First-principles data

Compound & System & Theory & Remark & Harmonic vibrational frequency [cm^-1] \\
\hline
low-cristobalite SiO$_2$(101) (single-silanol coverage: 4.9 nm⁻²) & band of the Si-O stretch of O bonded to Hf and Si (mixed with the Hf-O stretch of O bonded to Hf and Si; one mode per cell) at the reacting site after the step O-H* + HfCp2Cl2 → O-Hf(C5H5)2Cl* + HCl, 1.6 nm² cell & DFT-PBEsol & such values missed their lab check in r2SCAN+rVV10; the product may have lower forms & 1025 \\